Crystal  Symmetry  Theory  Calculated E_g [eV]
Na2MgHgF6  #146  evGW0@r2SCAN  7.10